crystal & symmetry & functional & result \\
\hline
K3HPo & Pm-3m & r2SCAN+rVV10 & electron DOS effective mass 0.46 m_e; NC (300 K) 8e+18 cm⁻³; energy separation to the next conduction band 0.52 eV; effective hole mass 1.3 m_e; hole density-of-states effective mass 4.5 m_e; effective valence band density of states (300 K) 2.4e+20 cm⁻³ \\
RbBa2Ni2F11 & I4/mmm & r2SCAN+U & electron DOS effective mass 7.9 m_e; NC (300 K) 5.6e+20 cm⁻³; separation between the lowest conduction band and the next one of the same spin 0.00 eV; effective hole mass 16 m_e; hole density-of-states effective mass 9.2 m_e; effective valence band density of states (300 K) 7e+20 cm⁻³ \\
LiTaFeGe & F-43m & DFT-r2SCAN & electron DOS effective mass 0.94 m_e; NC (300 K) 2.3e+19 cm⁻³; energy separation to the next conduction band 0.28 eV; effective hole mass 0.88 m_e; hole density-of-states effective mass 3.6 m_e; effective valence band density of states (300 K) 1.7e+20 cm⁻³ \\
strontium pyroborate & P-1 & DFT-r2SCAN & electron DOS effective mass 0.56 m_e; NC (300 K) 1.1e+19 cm⁻³; energy separation to the next conduction band 1.16 eV; effective hole mass 7.2 m_e; hole density-of-states effective mass 6.5 m_e; effective valence band density of states (300 K) 4.2e+20 cm⁻³ \\
BaMnSi2S6 & C2/c & DFT-r2SCAN & electron DOS effective mass 3.1 m_e; NC (300 K) 1.4e+20 cm⁻³; separation between the lowest conduction band and the next one of the same spin 0.00 eV; effective hole mass 3.9 m_e; hole density-of-states effective mass 3.5 m_e; effective valence band density of states (300 K) 1.6e+20 cm⁻³ \\
MnHfO3 & R-3 & r2SCAN+U & electron DOS effective mass 0.48 m_e; NC (300 K) 8.4e+18 cm⁻³; separation between the lowest conduction band and the next one of the same spin 0.69 eV; effective hole mass 5.4 m_e; hole density-of-states effective mass 17 m_e; effective valence band density of states (300 K) 1.8e+21 cm⁻³ \\
orthorhombic CaVO3 & Pnma & r2SCAN+U & electron DOS effective mass 1.3 m_e; NC (300 K) 3.7e+19 cm⁻³; separation between the lowest conduction band and the next one of the same spin 0.61 eV; effective hole mass 4.9 m_e; hole density-of-states effective mass 22 m_e; effective valence band density of states (300 K) 2.7e+21 cm⁻³ \\
CsGaNpBr6 & P312 & r2SCAN+rVV10 & electron DOS effective mass 9.3 m_e; NC (300 K) 7.2e+20 cm⁻³; separation between the lowest conduction band and the next one of the same spin 0.00 eV; E_CBM(opposite spin) − E_CBM 0.65 eV; effective hole mass 6.3 m_e; hole density-of-states effective mass 3.4 m_e \\
Y2NiCoO6 & R-3 & r2SCAN+U & electron DOS effective mass 3.2 m_e; NC (300 K) 1.5e+20 cm⁻³; separation between the lowest conduction band and the next one of the same spin 0.51 eV; E_CBM(opposite spin) − E_CBM 0.47 eV; effective hole mass 0.77 m_e; hole density-of-states effective mass 1.6 m_e \\
NdGdCu2O2S2 & P4mm & DFT-r2SCAN & electron DOS effective mass 0.40 m_e; NC (300 K) 6.3e+18 cm⁻³; separation between the lowest conduction band and the next one of the same spin 0.33 eV; effective hole mass 1.3 m_e; hole density-of-states effective mass 2.7 m_e; effective valence band density of states (300 K) 1.1e+20 cm⁻³ \\
Ca4NpN5 & I4/m & DFT-r2SCAN & electron DOS effective mass 19 m_e; NC (300 K) 2.1e+21 cm⁻³; energy separation to the next conduction band 0.39 eV; effective hole mass 2.6 m_e; hole density-of-states effective mass 8.2 m_e; effective valence band density of states (300 K) 5.9e+20 cm⁻³ \\
CsKVS3 & C2/m & r2SCAN+rVV10 & electron DOS effective mass 3.0 m_e; NC (300 K) 1.3e+20 cm⁻³; energy separation to the next conduction band 0.40 eV; effective hole mass 4.5 m_e; hole density-of-states effective mass 9.0 m_e; effective valence band density of states (300 K) 6.8e+20 cm⁻³ \\
Rb2PbMgCl6 & Fm-3m & r2SCAN+rVV10 & electron DOS effective mass 1.3 m_e; NC (300 K) 3.8e+19 cm⁻³; energy separation to the next conduction band 1.06 eV; effective hole mass 1.7 m_e; hole density-of-states effective mass 7.7 m_e; effective valence band density of states (300 K) 5.3e+20 cm⁻³ \\
Tl3Mg2SbS6 & C2/m & DFT-r2SCAN & electron DOS effective mass 0.77 m_e; NC (300 K) 1.7e+19 cm⁻³; energy separation to the next conduction band 1.54 eV; effective hole mass 0.27 m_e; hole density-of-states effective mass 0.58 m_e; effective valence band density of states (300 K) 1.1e+19 cm⁻³ \\
CH5SeSBr3 & P1 & r2SCAN+rVV10 & electron DOS effective mass 1.3 m_e; NC (300 K) 3.7e+19 cm⁻³; energy separation to the next conduction band 0.20 eV; effective hole mass 0.34 m_e; hole density-of-states effective mass 0.90 m_e; effective valence band density of states (300 K) 2.1e+19 cm⁻³ \\
Sr2La2CoW2O12 & R-3m & r2SCAN+U & electron DOS effective mass 1.0 m_e; NC (300 K) 2.5e+19 cm⁻³; separation between the lowest conduction band and the next one of the same spin 0.21 eV; E_CBM(opposite spin) − E_CBM 0.18 eV; effective hole mass 3.6 m_e; hole density-of-states effective mass 6.3 m_e \\
NaBa4Al2B8O18Br3 & P42nm & DFT-r2SCAN & electron DOS effective mass 0.55 m_e; NC (300 K) 1e+19 cm⁻³; energy separation to the next conduction band 0.34 eV; effective hole mass 0.96 m_e; hole density-of-states effective mass 5.3 m_e; effective valence band density of states (300 K) 3.1e+20 cm⁻³ \\
K3LuF6 & C2/m & DFT-r2SCAN & electron DOS effective mass 0.58 m_e; NC (300 K) 1.1e+19 cm⁻³; energy separation to the next conduction band 2.53 eV; energy separation between the two highest valence bands 0.00 eV \\
Ca2MgBiSb & Cmc21 & r2SCAN+rVV10 & electron DOS effective mass 0.46 m_e; NC (300 K) 7.7e+18 cm⁻³; energy separation to the next conduction band 1.20 eV; effective hole mass 0.27 m_e; hole density-of-states effective mass 0.35 m_e; effective valence band density of states (300 K) 5.2e+18 cm⁻³ \\
Li2PbCeBr8 & P-1 & r2SCAN+rVV10 & electron DOS effective mass 33 m_e; NC (300 K) 4.8e+21 cm⁻³; energy separation to the next conduction band 0.13 eV; effective hole mass 2.5 m_e; hole density-of-states effective mass 3.0 m_e; effective valence band density of states (300 K) 1.3e+20 cm⁻³ \\
Cu7V6O19 & P-1 & r2SCAN+U & electron DOS effective mass 8.9 m_e; NC (300 K) 6.7e+20 cm⁻³; separation between the lowest conduction band and the next one of the same spin 0.28 eV; E_CBM(opposite spin) − E_CBM 0.01 eV; effective hole mass 9.1 m_e; hole density-of-states effective mass 7.4 m_e \\
SrVHO2 & P4/mmm & DFT-r2SCAN & electron DOS effective mass 1.2 m_e; NC (300 K) 3.5e+19 cm⁻³; separation between the lowest conduction band and the next one of the same spin 1.46 eV; effective hole mass 2.5 m_e; hole density-of-states effective mass 14 m_e; effective valence band density of states (300 K) 1.3e+21 cm⁻³ \\
MgMn2WO6 & P21/c & r2SCAN+U & electron DOS effective mass 2.5 m_e; NC (300 K) 9.9e+19 cm⁻³; separation between the lowest conduction band and the next one of the same spin 0.12 eV; effective hole mass 5.3 m_e; hole density-of-states effective mass 8.1 m_e; effective valence band density of states (300 K) 5.8e+20 cm⁻³ \\
Ga2NpF6 & P-3m1 & r2SCAN+rVV10 & electron DOS effective mass 27 m_e; NC (300 K) 3.5e+21 cm⁻³; separation between the lowest conduction band and the next one of the same spin 0.09 eV; effective hole mass 1.1 m_e; hole density-of-states effective mass 1.2 m_e; effective valence band density of states (300 K) 3.3e+19 cm⁻³ \\